Computed values

When a surface O atom (bonded to 2 Al, and to Mo of the adsorbate; 0.1 Å below the adsorbate-free surface's top heavy atom) beside the adsorbed product of the step MoCl5 → MoCl4* + Cl* on bare α-Al2O3(0001) (coverage 0.73 per nm²) is calculated with HSE06 ΔSCF on r2SCAN+rVV10 geometries (remark: its lab check passed, but had no case like this; the product may have lower forms), the binding energy Eb of the oxygen 1s level with respect to the vacuum level of the surface without adsorbates (calibrated to one measured line) is 535.65 eV and the O 1s binding energy shift relative to the substrate peak is 0.41 eV.
When a surface O atom (bonded to Si, and to Hf of the adsorbate; 0.3 Å below the adsorbate-free surface's top heavy atom) beside the adsorbed product of the step O-HfBr3* + NH3 → O-HfBr2(NH2)* + HBr (earlier: HfBr4 binds at O-H and loses Br as HBr) on α-cristobalite SiO2 (101) with silanol number αOH = 4.9 nm⁻² (single silanols) (surface coverage 0.61 nm⁻²) is calculated with PBEsol ΔSCF on r2SCAN+rVV10 geometries (remark: its lab check passed, but had no case like this; the product may have lower forms), the binding energy Eb of the oxygen 1s level with respect to the vacuum level of the surface without adsorbates (calibrated to one measured line) is 537.17 eV and the O 1s binding energy shift relative to the substrate peak is -0.77 eV.
When an O atom (bonded to 1 Si at 1.65 Å and 1 Ta at 1.92 Å with an angle of 156°; 2.2 Å into the amorphous SiO2 from the electrode's outer plane) in a stack of amorphous SiO2 capacitor with TaN(001) electrodes and 4.0 excess O atoms per nm² is calculated with PBEsol ΔSCF on r2SCAN geometries (remark: atoms' shifts narrowly missed their lab check; one small model of the interface; the oxide's binding energies are probably too high), the O 1s CEBE (zero at EF, scale calibrated to one measured line) is 531.24 eV.
When a surface O atom (bonded to Hf, and to Hf of the adsorbate; 0.1 Å above the adsorbate-free surface's top heavy atom) beside the adsorbed product of the step O-H* + O-Hf(OH)3* → (O)2Hf(OH)2* + H2O (earlier: HfCl4 binds at O-H and loses Cl as HCl, then H2O replaces the grafted group's Cl with OH, releasing HCl (three times)) on surface-hydroxylated m-HfO2(-111) (2.3 OH_t and 2.3 OH_br per nm²) (surface coverage 0.76 nm⁻²) is calculated with HSE06 ΔSCF on r2SCAN+rVV10 geometries (remark: its lab check passed, but had no case like this; the product may have lower forms), the binding energy Eb of the oxygen 1s level with respect to the vacuum level of the surface without adsorbates (calibrated to one measured line) is 535.03 eV and the O 1s binding energy shift relative to the substrate peak is -0.16 eV.
We ran HSE06 ΔSCF on r2SCAN+rVV10 geometries on an O atom (bonded to C, and to Zn of the surface; accepting an H bond from O) of intact adsorbed hexafluoroacetylacetone (enol) on clean amorphous InGaZnO4 surface (surface coverage 0.86 nm⁻²) (remark: its lab check passed, but had no case like this; one small patch, and a learned potential made the glass; at best metastable, as a reacted form is lower; a bond of the surface opens) and found that its binding energy Eb of the oxygen 1s level with respect to the vacuum level of the surface without adsorbates (calibrated to one measured line) is 538.01 eV and its O 1s binding energy shift relative to the substrate peak is 1.97 eV.
We ran r2SCAN ΔSCF on r2SCAN+rVV10 geometries on an O atom (bonded to C) of gaseous pivalic acid (tBuCOOH) (molecule in vacuo) and found that its O 1s core-electron binding energy (CEBE) relative to vacuum after calibration to a single measured line is 537.84 eV, its shift in O 1s core ionisation energy relative to oxygen attached to 2 H in H2O gas is -2.06 eV, its initial-state contribution to the O 1s core-level shift relative to O bonded to 2 H in gas-phase H2O is -0.38 eV and its screening term in ΔEB(O 1s) relative to O bound to 2 H in H2O(g) is -1.68 eV.
When an O atom (bonded to C and Si, and to Al of the surface) of intact adsorbed SiMe3(OMe) on pristine NiAl(110) (surface coverage 1.08 nm⁻²) is calculated with RPBE ΔSCF on r2SCAN+rVV10 geometries (remark: its lab check passed, but had no case like this; the hole is probably overscreened in this small cell), the oxygen 1s electron binding energy below the Fermi level after calibration against a single experimental peak is 533.07 eV.
We ran HSE06 ΔSCF on r2SCAN+rVV10 geometries on an O atom (bonded to C, and to Si of the surface) of intact adsorbed MeCHO on amorphous Si3N4 with 4.3 NH2 and 4.3 NH per nm² (coverage 0.86 per nm²) (remark: its lab check passed, but had no case like this; one small patch, and a learned potential made the glass; the surface is metastable, as it has a lower form; at best metastable, as a reacted form is lower) and found that its binding energy Eb of the oxygen 1s level with respect to the vacuum level of the surface without adsorbates (calibrated to one measured line) is 535.02 eV.
When a surface O atom (bonded to 3 Mo, and to Si of the adsorbate; 0.2 Å above the adsorbate-free surface's top heavy atom; one of 2 alike) beside reacted trisilylamine (split into H6NSi3 (on Mo and O) and 3 × H (on Mo)) on O(2×1)/Mo(110) with threefold-hollow adsorption at θ_O = 0.5 (surface coverage 0.89 nm⁻²) is calculated with r2SCAN ΔSCF on r2SCAN+rVV10 geometries (remark: its lab check passed, but had no case like this; other products may be lower), the oxygen 1s electron binding energy below the Fermi level after calibration against a single experimental peak is 531.62 eV.
We ran r2SCAN ΔSCF on r2SCAN+rVV10 geometries on a surface O atom (bonded to H and Si, and to Al of the adsorbate; donating an H bond to O; level with the adsorbate-free surface's top heavy atom) beside intact adsorbed AlMe2(OiPr) on (2×1)-reconstructed Si(100) surface with one Si–OH and one Si–H per dimer, all Si–OH on the same side of the row (surface coverage 0.85 nm⁻²) (remark: its lab check passed, but had no case like this) and found that its binding energy Eb of the oxygen 1s level with respect to the vacuum level of the surface without adsorbates (calibrated to one measured line) is 537.55 eV.
When an O atom (in C6H18N3O3Zr; bonded to C and O) of the adsorbed product of the step O-Zr(NMe2)3* + O3 → O-Zr(NMe2)2(NMeCH2-OOOH)* (earlier: Zr(NMe2)4 binds at O-H and loses NMe2 as HNMe2) on ZrO2(-111) (monoclinic, hydroxylated, bridging OH at 4.5 nm⁻²) (surface coverage 0.75 nm⁻²) is calculated with PBEsol ΔSCF on r2SCAN+rVV10 geometries (remark: its lab check passed, but had no case like this; the product may have lower forms; less sure, as electrons probably drifted into a level that the hole pulls down), the binding energy Eb of the oxygen 1s level with respect to the vacuum level of the surface without adsorbates (calibrated to one measured line) is 538.27 eV and the O 1s binding energy shift relative to the substrate peak is 3.44 eV.
When an O atom (bonded to 3 Al at 1.89 to 2.05 Å and 1 Ti at 2.21 Å; 2.3 Å from the defect's centre; 2.1 Å into the amorphous Al2O3 from the electrode's outer plane) at an O vacancy (3.9 Å into the amorphous Al2O3 from the electrode's outer plane) in a stack of amorphous Al2O3 capacitor with TiN(001) electrodes and 5.2 excess O atoms per nm² is calculated with PBEsol ΔSCF on r2SCAN geometries (remark: atoms' shifts narrowly missed their lab check; one small model of the interface; the stack has a lower, rebuilt form; the oxide's binding energies are probably too high), the O 1s CEBE (zero at EF, scale calibrated to one measured line) is 530.69 eV.
We ran PBEsol ΔSCF on r2SCAN+rVV10 geometries on a surface O atom (bonded to H and Ga, and to Hf of the adsorbate; 0.3 Å below the adsorbate-free surface's top heavy atom) beside the adsorbed product of the step O-H* + Hf(NMe2)4 → O-Hf(NMe2)3* + HNMe2 on OH-terminated β-Ga2O3(010) with 5.8 terminal and 5.8 bridging hydroxyls per nm² (surface coverage 0.73 nm⁻²) (remark: its lab check passed, but had no case like this; the product may have lower forms) and found that its binding energy Eb of the oxygen 1s level with respect to the vacuum level of the surface without adsorbates (calibrated to one measured line) is 537.08 eV and its O 1s binding energy shift relative to the substrate peak is 1.31 eV.
When a surface O atom (bonded to 5 Mg, and to Si of the adsorbate; 0.2 Å above the adsorbate-free surface's top heavy atom) beside intact adsorbed SiH3(NiPr2) on pristine MgO(100) (surface coverage 0.71 nm⁻²) is calculated with PBEsol ΔSCF on r2SCAN+rVV10 geometries (remark: its lab check passed, but had no case like this), the binding energy Eb of the oxygen 1s level with respect to the vacuum level of the surface without adsorbates (calibrated to one measured line) is 535.32 eV and the O 1s binding energy shift relative to the substrate peak is 1.28 eV.
We ran r2SCAN ΔSCF on r2SCAN+rVV10 geometries on a surface O atom (bonded to H and Ge, and to Si of the adsorbate; donating an H bond to Cl; level with the adsorbate-free surface's top heavy atom) beside reacted SiMe3Cl (split into C3H9Si (on O) and Cl (with no bond to the surface)) on Ge(100)-(2×1), with one OH and one H on each dimer, and every OH on the same side of the row (coverage 0.78 per nm²) (remark: its lab check passed, but had no case like this; other products may be lower) and found that its binding energy Eb of the oxygen 1s level with respect to the vacuum level of the surface without adsorbates (calibrated to one measured line) is 537.13 eV.
We ran PBEsol ΔSCF on r2SCAN+rVV10 geometries on a surface O atom (bonded to 3 Ru, and to Al of the adsorbate; 0.2 Å above the adsorbate-free surface's top heavy atom) beside reacted AlHMe2 (split into CH4Al (on O and Ru) and CH3 (on Ru)) on Ru(0001) surface with a 1/4 ML p(2×2) oxygen adlayer in hcp hollow sites (surface coverage 0.99 nm⁻²) (remark: its lab check passed, but had no case like this; other products may be lower) and found that its oxygen 1s electron binding energy below the Fermi level after calibration against a single experimental peak is 530.91 eV.
When an O atom (bonded to 2 Ti at 1.88 to 2.13 Å and 2 Zr at 2.31 to 2.68 Å; 1.8 Å into the amorphous ZrO2 from the electrode's outer plane) in a stack of amorphous ZrO2 between TiN(001) electrodes with 5.2 more O per nm² is calculated with LAK ΔSCF on r2SCAN geometries (remark: atoms' shifts narrowly missed their lab check; one small model of the interface; the oxide's binding energies are probably too high), the O 1s CEBE (zero at EF, scale calibrated to one measured line) is 529.29 eV.
We ran RPBE ΔSCF on r2SCAN+rVV10 geometries on an O atom (bonded to H and C, and to Ti of the surface; donating an H bond to N) of intact adsorbed EtOH on pristine TiN(100) (surface coverage 0.86 nm⁻²) (remark: its lab check passed, but had no case like this; the hole is probably overscreened in this small cell) and found that its oxygen 1s electron binding energy below the Fermi level after calibration against a single experimental peak is 534.12 eV.
We ran PBEsol ΔSCF on r2SCAN+rVV10 geometries on an O atom (bonded to H and C) of intact adsorbed acetic acid on adsorbate-free Ir(111) (surface coverage 0.98 nm⁻²) and found that its oxygen 1s electron binding energy below the Fermi level after calibration against a single experimental peak is 533.03 eV.